Calculated properties

crystal; symmetry; case; functional; remark; work function [eV]
WMo8; I4/mmm; (101) surface plane, 8.9 Å thick film; r2SCAN; -; 3.83
TiVN; P3m1; (11-20) surface plane, 4.3 Å thick film; r2SCAN; -; 3.33
Ti2Rh3Cu; -; film with its surfaces parallel to the (10-10) planes, ~7 Å thick ({211} of the parent cubic lattice), outermost Cu replaced by Ag; HSEsol; -; 4.09
V5Mo2; -; film with its surfaces parallel to the (100) planes, ~9 Å thick ({332} of the parent cubic lattice), outermost V replaced by Cr; PBEsol; -; 4.16
MnNiSe3; R-3; (10-11) surface plane, 10.1 Å thick film; PBEsol; -; 5.19
Ta2Nb2CrN5; I4mm; (110) surface, 4.3 Å film; PBEsol; not the ground state; 3.37
AuAl; P63/mcm; (0001) surface, 7.1 Å film; vdW-DF2; -; 4.84
Heusler ZrNi2In; -; (110) surface plane, 4.4 Å thick film; r2SCAN; -; 4.00
La4Bi2AsN2; C2/m; (010) surface plane, 4.2 Å thick film; r²SCAN+SOC; -; 2.27
TaRh; P4/mmm; (101) surface plane, 4.6 Å thick film; HSE06; -; 4.58
InNiO3; R3c; (11-20) surface plane, 10.4 Å thick film; r²SCAN+rVV10; -; 6.21
Ca3Ir4Sn4; I-43m; (100) surface plane, 8.0 Å thick film; optB88-vdW; -; 4.38